DFT results

Task: estimate the r²SCAN result for FeMgGe₄ (I4/mcm).
Answer: shear modulus 61.0 GPa, elastic modulus 138 GPa, transverse contraction ratio 0.13, ρ 6.24 g cm⁻³, bulk modulus 59.9 GPa and universal elastic anisotropy index 0.58

Task: estimate the r²SCAN result for IrCoTa (P6₃/mmc).
Answer: shear modulus 129 GPa, elastic modulus 335 GPa, transverse contraction ratio 0.30, ρ 17.2 g cm⁻³, bulk modulus 275 GPa and universal elastic anisotropy index 0.46

Task: estimate the r²SCAN result for CoFe₆Mn (R3̄m).
Answer: shear modulus 90.9 GPa, elastic modulus 231 GPa, transverse contraction ratio 0.27, ρ 7.78 g cm⁻³, bulk modulus 166 GPa and universal elastic anisotropy index 1.2

Q: What does r²SCAN give for Mo₂Zr₂C₃ (C2/m)?
A: The shear modulus is 115 GPa, the elastic modulus is 294 GPa, the transverse contraction ratio is 0.27, the ρ is 7.40 g cm⁻³, the bulk modulus is 212 GPa and the universal elastic anisotropy index is 1.0.

Q: What does r²SCAN give for Zn₂Nb (Fd3̄m)?
A: The shear modulus is 96.5 GPa, the elastic modulus is 240 GPa, the transverse contraction ratio is 0.24, the ρ is 8.41 g cm⁻³, the bulk modulus is 156 GPa and the universal elastic anisotropy index is 0.01.

Q: What does r²SCAN+rVV10 give for Bi₃Ca₅O (I4/mcm)?
A: The shear modulus is 19.5 GPa, the elastic modulus is 50.6 GPa, the transverse contraction ratio is 0.30, the ρ is 5.54 g cm⁻³, the bulk modulus is 41.8 GPa and the universal elastic anisotropy index is 4.7.

Q: What does r²SCAN give for AuNb₂C (R3m)?
A: The shear modulus is 66.8 GPa, the elastic modulus is 181 GPa, the transverse contraction ratio is 0.35, the ρ is 11 g cm⁻³, the bulk modulus is 200 GPa and the universal elastic anisotropy index is 0.18.

Task: estimate the r²SCAN result for Rh₆MnTi (P4/mmm).
Answer: shear modulus 125 GPa, elastic modulus 318 GPa, transverse contraction ratio 0.27, ρ 10.8 g cm⁻³, bulk modulus 234 GPa and universal elastic anisotropy index 0.62

Task: estimate the r²SCAN+U result for ScNiBi₂O₆ (Pc).
Answer: shear modulus 65.6 GPa, elastic modulus 170 GPa, transverse contraction ratio 0.30, ρ 8.24 g cm⁻³, bulk modulus 140 GPa and universal elastic anisotropy index 0.07

Task: estimate the r²SCAN result for In₂Ba (P6₃/mmc).
Answer: shear modulus 25.2 GPa, elastic modulus 60.4 GPa, transverse contraction ratio 0.20, ρ 6.12 g cm⁻³, bulk modulus 32.4 GPa and universal elastic anisotropy index 0.61

Task: estimate the r²SCAN+rVV10 result for C₁₈H₂₂N₄O₈ (P1̄).
Answer: shear modulus 8.0 GPa, elastic modulus 20.8 GPa, transverse contraction ratio 0.30, ρ 1.54 g cm⁻³, bulk modulus 13.9 GPa and universal elastic anisotropy index 4.8

Q: What does r²SCAN+U give for VCrMg₁₄O₁₆ (Pmmm)?
A: The shear modulus is 116 GPa, the elastic modulus is 283 GPa, the transverse contraction ratio is 0.22, the ρ is 3.84 g cm⁻³, the bulk modulus is 167 GPa and the universal elastic anisotropy index is 0.38.